Simulation summary

At the TASK on r2SCAN geometries level, AlSb (F-43m) with 6.25% of the Sb atoms replaced by Ge (1.1×10²¹ cm⁻³) (neutral dopants in a periodic supercell, lattice constants fixed at the undoped r2SCAN+rVV10 values, without SOC) (remark: not checked against measurements) shows a host-core-aligned shift of the valence band maximum (VBM) with doping of 0.147 eV, a fraction of spectral weight preserved at the valence band edge of 98 %, a Ge character of the VBM of 6.6 %, an EC(doped) − EC(undoped) with the host cores aligned of 0.089 eV, a remaining spectral weight at the bottom of the conduction band of 100 % and a projection of the CBM state onto Ge of 1.6 %.
At the HSE06 on r2SCAN geometries level, Sn-substituted GaP (F-43m, 3.12% Sn occupancy on the Ga site, 7.7×10²⁰ cm⁻³) (neutral dopants arranged periodically, fixed undoped r2SCAN cell, without spin-orbit interaction) (remark: not checked against measurements) shows a host-core-aligned shift of the valence band maximum (VBM) with doping of -0.032 eV, a fraction of spectral weight preserved at the valence band edge of 100 %, a Sn character of the VBM of 0.8 %, an EC(doped) − EC(undoped) with the host cores aligned of -0.085 eV, a remaining spectral weight at the bottom of the conduction band of 97 % and a projection of the CBM state onto Sn of 6.1 %.
At the r2SCAN meta-GGA level, Sb-substituted GaN (P63mc, N-site dopant fraction 2.78%, dopant concentration 1.2×10²¹ cm⁻³) (neutral dopants arranged periodically, fixed undoped r2SCAN cell, without spin-orbit interaction) (remark: not checked against measurements) shows a host-core-aligned shift of the valence band maximum (VBM) with doping of -0.154 eV, a fraction of spectral weight preserved at the valence band edge of 76 %, a Sb character of the VBM of 1.7 %, an EC(doped) − EC(undoped) with the host cores aligned of 0.043 eV, a remaining spectral weight at the bottom of the conduction band of 92 % and a projection of the CBM state onto Sb of 0.9 %.
At the HSE06 on r2SCAN geometries level, GaAlAs2 (space group P-4m2) with 12.5% of the Al atoms replaced by Si (1.4×10²¹ cm⁻³) (ordered alloy, neutral dopants in a periodic supercell, undoped r2SCAN lattice parameters, without SOC) (remark: not checked against measurements) shows a host-core-aligned shift of the valence band maximum (VBM) with doping of -0.064 eV, a fraction of spectral weight preserved at the valence band edge of 99 %, a Si character of the VBM of 0.8 %, an EC(doped) − EC(undoped) with the host cores aligned of -0.089 eV, a remaining spectral weight at the bottom of the conduction band of 98 % and a projection of the CBM state onto Si of 1.9 %.
At the LAK on r2SCAN geometries level, β-Ga2O3 (C2/m) with Y on 8.33% of the Ga sites (3.2×10²¹ cm⁻³) (periodic array of neutral dopants, site beside 6 O, at the undoped r2SCAN lattice, no spin-orbit coupling) (remark: not checked against measurements) shows a host-core-aligned shift of the valence band maximum (VBM) with doping of -0.054 eV, a fraction of spectral weight preserved at the valence band edge of 87 %, an Y character of the VBM of 0.7 %, an EC(doped) − EC(undoped) with the host cores aligned of 0.278 eV, a remaining spectral weight at the bottom of the conduction band of 87 % and a projection of the CBM state onto Y of 2.0 %.
At the HSE06 on r2SCAN geometries level, As-substituted diamond (Fd-3m, As/(As+C) = 1.56%, As content 2.8×10²¹ cm⁻³) (neutral dopants arranged periodically, fixed undoped r2SCAN cell, without spin-orbit interaction) (remark: not checked against measurements) shows a host-core-aligned shift of the valence band maximum (VBM) with doping of -0.001 eV, a fraction of spectral weight preserved at the valence band edge of 97 %, an As character of the VBM of 2.4 %, an EC(doped) − EC(undoped) with the host cores aligned of -0.286 eV, a remaining spectral weight at the bottom of the conduction band of 97 % and a projection of the CBM state onto As of 8.5 %.
According to HSE06 on r2SCAN geometries, Zn2SnO4 (P4122) with Si at 3.1×10²¹ cm⁻³ on 12.5% of Zn sites (ordered neutral dopants, site CN = 4 (O neighbors), undoped-host lattice (r2SCAN), site sym. 1, w/o SOC) (remark: not checked against measurements; the host is distorted throughout the cell) has a host-core-aligned shift of the valence band maximum (VBM) with doping of -0.017 eV, a fraction of spectral weight preserved at the valence band edge of 60 % and a Si character of the VBM of 0.1 %.
According to LAK on r2SCAN geometries, InGaZnO4 (space group R3m) doped with 1.4×10²¹ cm⁻³ B on 11.1% of the In sites (crystalline, separate Ga and Zn layers, periodic dopants (q = 0, site sym. m), undoped r2SCAN cell, w/o SOC) (remark: not checked against measurements; another form is close in energy, and other methods may prefer it) has a host-core-aligned shift of the valence band maximum (VBM) with doping of 0.031 eV, a fraction of spectral weight preserved at the valence band edge of 96 %, a B character of the VBM of 0.0 %, an EC(doped) − EC(undoped) with the host cores aligned of -0.039 eV, a remaining spectral weight at the bottom of the conduction band of 94 % and a projection of the CBM state onto B of 0.7 %.
According to LAK on r2SCAN+rVV10 geometries, Te-substituted 2H-MoS2 (P63/mmc, 1% of S replaced, N_Te = 3.7×10²⁰ cm⁻³) (layered bulk, neutral dopants in a periodic supercell, undoped r2SCAN+rVV10 lattice parameters, without SOC) (remark: not checked against measurements) has a host-core-aligned shift of the valence band maximum (VBM) with doping of 0.003 eV, a fraction of spectral weight preserved at the valence band edge of 100 %, a Te character of the VBM of 0.3 %, an EC(doped) − EC(undoped) with the host cores aligned of -0.013 eV, a remaining spectral weight at the bottom of the conduction band of 98 % and a projection of the CBM state onto Te of 0.7 %.
According to r2SCAN meta-GGA, W-doped MgZnO2 (Pmc2₁), 12.5% W_Mg, 2.6×10²¹ cm⁻³ (ordered alloy, neutral dopants in a periodic supercell, undoped r2SCAN lattice parameters, without SOC) (remark: not checked against measurements; the host is distorted throughout the cell) has a host-core-aligned shift of the valence band maximum (VBM) with doping of -0.072 eV, a fraction of spectral weight preserved at the valence band edge of 59 %, a W character of the VBM of 0.3 % and an Ev(minority spin) − Ev(majority spin) of 0.022 eV.
At the TASK on r2SCAN geometries level, the Fd-3m silicon host with sulfur impurities at 3.12% occupancy of the Si site (1.5×10²¹ cm⁻³) (neutral dopants arranged periodically, fixed undoped r2SCAN cell, without spin-orbit interaction) (remark: not checked against measurements; its carriers are neither clearly free nor bound) shows a host-core-aligned shift of the valence band maximum (VBM) with doping of -0.207 eV, a fraction of spectral weight preserved at the valence band edge of 92 % and a S character of the VBM of 3.2 %.
According to r2SCAN meta-GGA, Si (Fd-3m) with Zn on 3.12% of the Si sites (1.5×10²¹ cm⁻³) (periodic array of neutral dopants, at the undoped r2SCAN lattice, no spin-orbit coupling) (remark: not checked against measurements) has a host-core-aligned shift of the valence band maximum (VBM) with doping of 0.453 eV, a fraction of spectral weight preserved at the valence band edge of 77 %, a Zn character of the VBM of 11 %, an EC(doped) − EC(undoped) with the host cores aligned of 0.176 eV, a remaining spectral weight at the bottom of the conduction band of 97 % and a projection of the CBM state onto Zn of 2.6 %.
At the r2SCAN meta-GGA level, P-substituted ZnSe (F-43m, 1.56% P occupancy on the Se site, 3.4×10²⁰ cm⁻³) (neutral dopants arranged periodically, fixed undoped r2SCAN cell, without spin-orbit interaction) (remark: not checked against measurements) shows a host-core-aligned shift of the valence band maximum (VBM) with doping of 0.093 eV, a fraction of spectral weight preserved at the valence band edge of 83 %, a P character of the VBM of 8.1 %, an EC(doped) − EC(undoped) with the host cores aligned of 0.040 eV, a remaining spectral weight at the bottom of the conduction band of 99 % and a projection of the CBM state onto P of 0.7 %.
According to LAK on r2SCAN geometries, Zn2SnO4 (P4122) with Zr at 1.5×10²¹ cm⁻³ on 12.5% of Sn sites (neutral dopants arranged periodically, fixed undoped r2SCAN cell, without spin-orbit interaction) (remark: not checked against measurements) has a host-core-aligned shift of the valence band maximum (VBM) with doping of -0.011 eV, a fraction of spectral weight preserved at the valence band edge of 99 %, a Zr character of the VBM of 0.1 %, an EC(doped) − EC(undoped) with the host cores aligned of 0.168 eV, a remaining spectral weight at the bottom of the conduction band of 93 % and a projection of the CBM state onto Zr of 0.7 %.
According to TASK on r2SCAN geometries, cubic BN (F-43m) with C on 1.56% of the N sites (1.3×10²¹ cm⁻³) (periodic array of neutral dopants, at the undoped r2SCAN lattice, site symmetry 3m, no spin-orbit coupling) (remark: not checked against measurements; another form is close in energy, and other methods may prefer it) has a host-core-aligned shift of the valence band maximum (VBM) with doping of 0.111 eV, a fraction of spectral weight preserved at the valence band edge of 77 %, a C character of the VBM of 7.0 %, an Ev(minority spin) − Ev(majority spin) of -0.092 eV, an EC(doped) − EC(undoped) with the host cores aligned of 0.041 eV and a remaining spectral weight at the bottom of the conduction band of 100 %.
According to TASK on r2SCAN geometries, GaAs (F-43m) with Sn on 3.12% of the As sites (6.9×10²⁰ cm⁻³) (periodic array of neutral dopants, at the undoped r2SCAN lattice, no spin-orbit coupling) (remark: not checked against measurements) has a host-core-aligned shift of the valence band maximum (VBM) with doping of 0.252 eV, a fraction of spectral weight preserved at the valence band edge of 80 %, a Sn character of the VBM of 13 %, an EC(doped) − EC(undoped) with the host cores aligned of 0.054 eV, a remaining spectral weight at the bottom of the conduction band of 89 % and a projection of the CBM state onto Sn of 0.3 %.
According to LAK on r2SCAN geometries, InAlP2 (space group P-4m2) with 12.5% of the In atoms replaced by Zn (1.4×10²¹ cm⁻³) (ordered alloy, neutral dopants in a periodic supercell, undoped r2SCAN lattice parameters, without SOC) (remark: not checked against measurements) has a host-core-aligned shift of the valence band maximum (VBM) with doping of 0.128 eV, a fraction of spectral weight preserved at the valence band edge of 96 %, a Zn character of the VBM of 4.3 %, an EC(doped) − EC(undoped) with the host cores aligned of 0.121 eV, a remaining spectral weight at the bottom of the conduction band of 100 % and a projection of the CBM state onto Zn of 2.7 %.
At the HSE06 on r2SCAN geometries level, F-substituted GaN (P63mc, N-site dopant fraction 2.78%, dopant concentration 1.2×10²¹ cm⁻³) (neutral-dopant supercell, cell held at the pristine r2SCAN lattice, mirror-only site symmetry, spin-orbit coupling omitted) (remark: not checked against measurements; another form is close in energy, and other methods may prefer it) shows a host-core-aligned shift of the valence band maximum (VBM) with doping of -0.076 eV, a fraction of spectral weight preserved at the valence band edge of 91 % and a F character of the VBM of 0.3 %.
According to HSE06 on r2SCAN geometries, c-SrTiO3:Zr (Pm-3m) with Zr_Ti on 6.25% of Ti sites, 1.0×10²¹ cm⁻³ (neutral dopants arranged periodically, fixed undoped r2SCAN cell, without spin-orbit interaction) (remark: not checked against measurements; forms that distort the whole host were lower) has a host-core-aligned shift of the valence band maximum (VBM) with doping of -0.027 eV, a fraction of spectral weight preserved at the valence band edge of 100 %, a Zr character of the VBM of 0.0 %, an EC(doped) − EC(undoped) with the host cores aligned of 0.045 eV, a remaining spectral weight at the bottom of the conduction band of 90 % and a projection of the CBM state onto Zr of 1.0 %.
At the LAK on r2SCAN geometries level, GaAs (F-43m) with F on 3.12% of the As sites (6.9×10²⁰ cm⁻³) (periodic array of neutral dopants, at the undoped r2SCAN lattice, site symmetry mm2, no spin-orbit coupling) (remark: not checked against measurements) shows a host-core-aligned shift of the valence band maximum (VBM) with doping of -0.081 eV, a fraction of spectral weight preserved at the valence band edge of 87 %, a F character of the VBM of 0.4 %, an EC(doped) − EC(undoped) with the host cores aligned of 0.060 eV, a remaining spectral weight at the bottom of the conduction band of 74 % and a projection of the CBM state onto F of 0.1 %.
At the LAK on r2SCAN geometries level, O-substituted SiGe (F-43m, 3.12% O occupancy on the Si site, 7.3×10²⁰ cm⁻³) (ordered alloy, periodic neutral dopants on 3m-symmetry sites, pristine r2SCAN cell, no SOC) (remark: not checked against measurements; another form is close in energy, and other methods may prefer it) shows a host-core-aligned shift of the valence band maximum (VBM) with doping of -0.103 eV, a fraction of spectral weight preserved at the valence band edge of 83 %, an O character of the VBM of 1.7 %, an EC(doped) − EC(undoped) with the host cores aligned of 0.092 eV, a remaining spectral weight at the bottom of the conduction band of 81 % and a projection of the CBM state onto O of 1.1 %.
According to r2SCAN meta-GGA, C-substituted GaP (F-43m, 1.56% C occupancy on the P site, 3.9×10²⁰ cm⁻³) (neutral dopants arranged periodically, fixed undoped r2SCAN cell, without spin-orbit interaction) (remark: not checked against measurements) has a host-core-aligned shift of the valence band maximum (VBM) with doping of 0.026 eV, a fraction of spectral weight preserved at the valence band edge of 99 %, a C character of the VBM of 1.3 %, an EC(doped) − EC(undoped) with the host cores aligned of 0.026 eV, a remaining spectral weight at the bottom of the conduction band of 99 % and a projection of the CBM state onto C of 0.2 %.